Computed values

Q: What does r²SCAN give for BaPtSi₂ in Cmcm, #63?
A: The N(EF) with SOC is 0.50 per eV per atom.